We ran PBEsol+DMFT on a neutral Ni-on-Re antisite defect in NiRe2O8 [No. 164] (33-atom supercell) and found that its largest screened d-shell local moment in the paramagnetic phase is 1.680 μB and its maximum short-time (τ = 0) d-shell moment is 1.803 μB.